Computed values

amorphous In-Zn oxide (In:Zn = 5:1), In atom (bonded to 6 O; 3.59 Å from the defect) at an O vacancy holding one H (charge -1; as H on metal; the missing O was bonded to 4 In; nearest metals In at 1.7 Å, In at 2.4 Å, In at 2.4 Å, In at 2.8 Å and Zn at 3.4 Å) by LAK on r2SCAN geometries (remark: such values missed their lab check, which had only other elements; a learned potential made the glass; metals trap two of the electrons, and in HSE06 such forms are almost never as stable as charge +1) → ¹¹⁵In quadrupolar coupling constant C_Q 144 MHz
a-In-Ga-O (cation ratio In:Ga = 2:1), In atom (bonded to 6 O at 2.08 to 2.44 Å) (the lower in coupling of 2 such), pristine, quenched model 6 by r2SCAN with semicore states (remark: such values missed their lab check, which had only other elements; a learned potential made the glass) → ¹¹⁵In quadrupolar coupling constant C_Q 264 MHz
amorphous In-Ga-Zn oxide (In:Ga:Zn = 5:1:3), In atom (bonded to 6 O; 3.84 Å from the defect) at an O vacancy with one H 3.8 Å away (charge -1; as H on metal; the missing O was bonded to 1 Ga and 2 Zn; the metals nearest to the vacant site are In at 1.6 Å, In at 1.8 Å, Zn at 1.9 Å, Zn at 3.5 Å and In at 3.6 Å) by LAK on r2SCAN geometries (remark: such values missed their lab check, which had only other elements; a learned potential made the glass; it may ionize in a larger cell; metals trap two of the electrons, and in HSE06 such forms are almost never as stable as charge +1) → ¹¹⁵In quadrupolar coupling constant C_Q -203 MHz
a-InGaZnO (In:Ga:Zn = 5:1:6), In atom (bonded to 5 O at 2.10 to 2.23 Å), pristine, quenched model 7 by r2SCAN with semicore states (remark: such values missed their lab check, which had only other elements; a learned potential made the glass) → ¹¹⁵In quadrupolar coupling constant C_Q 196 MHz
a-In-Zn-O (cation ratio In:Zn = 2:1), In atom (bonded to 4 O at 2.05 to 2.12 Å), pristine, quenched model 8 by LAK on r2SCAN geometries (remark: such values missed their lab check, which had only other elements; a learned potential made the glass) → ¹¹⁵In quadrupolar coupling constant C_Q 223 MHz
a-InGaZnO (In:Ga:Zn = 2:3:1), In atom (bonded to 5 O; 3.22 Å from the defect) at an O vacancy (charge 0; the missing O was bonded to 1 In and 2 Ga; nearest metals Ga at 1.7 Å, Ga at 1.8 Å, In at 2.6 Å, In at 3.2 Å and Zn at 3.5 Å) by LAK on r2SCAN geometries (remark: such values missed their lab check, which had only other elements; a learned potential made the glass) → ¹¹⁵In quadrupolar coupling constant C_Q 129 MHz
a-In-Zn-O (cation ratio In:Zn = 1:3), In atom (neighbours O at 2.05, 2.17, 2.19, 2.27 and 2.29 Å; nearest metal Zn at 2.96 Å; 3.04 Å from the defect) at interstitial H (charge +1; as a hydroxyl; nearest metals Zn at 2.3 Å, Zn at 2.5 Å, In at 2.8 Å, In at 2.8 Å and In at 3.0 Å) by HSE06 on r2SCAN geometries (remark: such values missed their lab check, which had only other elements; a learned potential made the glass; includes a lasting rearrangement of the glass; the sign means little, as η is near 1) → ¹¹⁵In quadrupolar coupling constant C_Q 202 MHz, quadrupolar asymmetry 1
a-InGaZnO (In:Ga:Zn = 1:1:4), In atom (bonded to 6 O at 2.10 to 2.48 Å), pristine, quenched model 6 by r2SCAN with semicore states (remark: such values missed their lab check, which had only other elements; a learned potential made the glass) → ¹¹⁵In quadrupolar coupling constant C_Q 387 MHz
a-InGaZnO (In:Ga:Zn = 2:1:3), In atom (bonded to 6 O; 3.15 Å from the defect) (the higher in coupling of 2 such) at interstitial H (charge -1; as a hydroxyl; nearest metals Zn at 2.5 Å, In at 2.7 Å, Zn at 2.7 Å, Zn at 2.8 Å and In at 3.1 Å) by LAK on r2SCAN geometries (remark: such values missed their lab check, which had only other elements; a learned potential made the glass; metals trap two of the electrons, and in HSE06 such forms are almost never as stable as charge +1; includes a lasting rearrangement of the glass) → ¹¹⁵In quadrupolar coupling constant C_Q 149 MHz
a-InGaZnO (In:Ga:Zn = 10:1:1), In atom (bonded to 5 O; to 6 O without the defect; 2.53 Å from the defect) at an O vacancy (charge +2; the missing O was bonded to 4 In; nearest metals In at 2.3 Å, In at 2.5 Å, In at 2.5 Å, In at 3.1 Å and In at 3.6 Å) by LAK on r2SCAN geometries (remark: such values missed their lab check, which had only other elements; a learned potential made the glass; the sign means little, as η is near 1) → ¹¹⁵In quadrupolar coupling constant C_Q 201 MHz
a-In-Ga-O (cation ratio In:Ga = 1:1), In atom (bonded to 6 O at 2.12 to 2.28 Å), pristine, quenched model 6 by r2SCAN with semicore states (remark: such values missed their lab check, which had only other elements; a learned potential made the glass) → ¹¹⁵In quadrupolar coupling constant C_Q -165 MHz
a-In-Zn-O (cation ratio In:Zn = 1:1), In atom (bonded to 6 O at 2.14 to 2.45 Å), pristine, quenched model 7 by LAK on r2SCAN geometries (remark: such values missed their lab check, which had only other elements; a learned potential made the glass) → ¹¹⁵In quadrupolar coupling constant C_Q 151 MHz
a-InGaZnO (In:Ga:Zn = 3:1:1), In atom (bonded to 5 O and 1 H; to 6 O without the defect; 1.97 Å from the defect) at an O vacancy with one H 3.6 Å away (charge -1; as H on metal; the missing O was bonded to 3 In; the metals nearest to the vacant site are Ga at 1.7 Å, In at 1.7 Å, In at 2.3 Å, In at 3.1 Å and In at 3.1 Å) by HSE06 on r2SCAN geometries (remark: such values missed their lab check, which had only other elements; a learned potential made the glass; it may ionize in a larger cell; metals trap two of the electrons, and in HSE06 such forms are almost never as stable as charge +1) → ¹¹⁵In quadrupolar coupling constant C_Q -281 MHz
a-InGaZnO (In:Ga:Zn = 3:2:1), In atom (bonded to 6 O; 3.62 Å from the defect) (the lower in coupling of 2 such) at an O vacancy (charge 0; the missing O was bonded to 2 In and 1 Ga; nearest metals In at 1.7 Å, In at 1.9 Å, Ga at 2.6 Å, Ga at 3.1 Å and Ga at 3.4 Å) by LAK on r2SCAN geometries (remark: such values missed their lab check, which had only other elements; a learned potential made the glass) → ¹¹⁵In quadrupolar coupling constant C_Q -321 MHz
a-InGaZnO (In:Ga:Zn = 2:1:1), In atom (neighbours O at 2.08, 2.13, 2.32, 2.37 and 2.49 Å; H at 1.77 Å; nearest metal In at 3.27 Å; 1.77 Å from the defect) at an O vacancy with one H 2.6 Å away (charge -1; as H on metal; the missing O was bonded to 3 In; the metals nearest to the vacant site are In at 1.7 Å, In at 1.8 Å, In at 2.3 Å, In at 3.1 Å and Ga at 3.4 Å) by DFT (r2SCAN) (remark: such values missed their lab check, which had only other elements; a learned potential made the glass; it may ionize in a larger cell; metals trap two of the electrons, and in HSE06 such forms are almost never as stable as charge +1) → ¹¹⁵In quadrupolar coupling constant C_Q -361 MHz, quadrupolar asymmetry 0.59
a-In-Ga-O (cation ratio In:Ga = 1:2), In atom (bonded to 5 O at 2.05 to 2.32 Å), pristine, quenched model 5 by LAK on r2SCAN geometries (remark: such values missed their lab check, which had only other elements; a learned potential made the glass) → ¹¹⁵In quadrupolar coupling constant C_Q -285 MHz
a-In-Zn-O (cation ratio In:Zn = 1:2), In atom (bonded to 5 O; to 6 O without the defect; 2.39 Å from the defect) at an O vacancy (charge +2; the missing O was bonded to 2 In and 2 Zn; nearest metals Zn at 2.1 Å, Zn at 2.3 Å, In at 2.4 Å, In at 2.4 Å and Zn at 2.8 Å) by DFT (r2SCAN) (remark: such values missed their lab check, which had only other elements; a learned potential made the glass; includes a lasting rearrangement of the glass) → ¹¹⁵In quadrupolar coupling constant C_Q 276 MHz, quadrupolar asymmetry 0.24
amorphous In-Zn oxide (In:Zn = 1:5), In atom (bonded to 4 O; to 5 O without the defect; 2.40 Å from the defect) at an O vacancy holding one H (charge +1; as H on metal; the missing O was bonded to 1 In and 3 Zn; nearest metals Zn at 2.1 Å, Zn at 2.2 Å, Zn at 2.4 Å, In at 2.4 Å and Zn at 3.1 Å) by LAK on r2SCAN geometries (remark: such values missed their lab check, which had only other elements; a learned potential made the glass) → ¹¹⁵In quadrupolar coupling constant C_Q -146 MHz
amorphous In2O3, In atom (bonded to 6 O; to 5 O without the defect; 3.42 Å from the defect) at an O vacancy holding two H (charge +2; as one H on metal and a hydroxyl; the missing O was bonded to 3 In; nearest metals In at 2.2 Å, In at 2.3 Å, In at 2.4 Å, In at 3.2 Å and In at 3.2 Å) by DFT (r2SCAN) (remark: such values missed their lab check, which had only other elements; a learned potential made the glass) → ¹¹⁵In quadrupolar coupling constant C_Q 286 MHz, quadrupolar asymmetry 0.63
amorphous In-Ga oxide (In:Ga = 3:1), In atom (bonded to 6 O; 3.46 Å from the defect) at interstitial H (charge -1; as H on metal; nearest metals In at 1.7 Å, In at 2.0 Å, In at 3.0 Å, In at 3.3 Å and In at 3.4 Å) by LAK on r2SCAN geometries (remark: such values missed their lab check, which had only other elements; a learned potential made the glass; usually not the lowest form at this charge) → ¹¹⁵In quadrupolar coupling constant C_Q 224 MHz
a-InGaZnO (In:Ga:Zn = 4:1:1), In atom (bonded to 5 O; to 6 O without the defect; 2.57 Å from the defect) at an O vacancy holding two H (charge +2; as one H on metal and a hydroxyl; the missing O was bonded to 4 In; nearest metals In at 2.1 Å, In at 2.3 Å, In at 2.5 Å, In at 2.6 Å and Ga at 3.3 Å) by LAK on r2SCAN geometries (remark: such values missed their lab check, which had only other elements; a learned potential made the glass) → ¹¹⁵In quadrupolar coupling constant C_Q -285 MHz
a-In-Ga-O (cation ratio In:Ga = 1:5), In atom (bonded to 5 O; 2.32 Å from the defect) at an O vacancy holding two H (charge +2; as one H on metal and a hydroxyl; the missing O was bonded to 1 In and 2 Ga; nearest metals Ga at 1.8 Å, Ga at 1.9 Å, In at 2.3 Å, Ga at 3.1 Å and Ga at 3.3 Å) by DFT (r2SCAN) (remark: such values missed their lab check, which had only other elements; a learned potential made the glass) → ¹¹⁵In quadrupolar coupling constant C_Q -114 MHz, quadrupolar asymmetry 0.51
amorphous InGaZnO4 generated with a cooling rate of 3 K/ps, In atom (neighbours O at 2.01, 2.02, 2.12, 2.33 and 2.43 Å; nearest metal In at 3.14 Å; 3.89 Å from the defect) at interstitial H (charge +1; as a hydroxyl; nearest metals Ga at 2.3 Å, Ga at 2.6 Å, In at 2.8 Å, Zn at 2.9 Å and In at 3.0 Å) by LAK on r2SCAN geometries (remark: such values missed their lab check, which had only other elements; a learned potential made the glass; includes a lasting rearrangement of the glass; the sign means little, as η is near 1) → ¹¹⁵In quadrupolar coupling constant C_Q -307 MHz, quadrupolar asymmetry 0.97
a-InGaZnO (In:Ga:Zn = 1:4:1), In atom (with a share of the trapped electrons; neighbours O at 2.08, 2.12, 2.18, 2.54 and 2.60 Å; nearest metal Ga at 3.01 Å; 1.94 Å from the defect) at an O vacancy (charge 0; the missing O was bonded to 1 In and 2 Ga; nearest metals Ga at 1.3 Å, In at 1.9 Å, Ga at 2.0 Å, Zn at 3.3 Å and Ga at 3.4 Å) by LAK on r2SCAN geometries (remark: such values missed their lab check, which had only other elements; a learned potential made the glass) → ¹¹⁵In quadrupolar coupling constant C_Q -163 MHz, quadrupolar asymmetry 0.79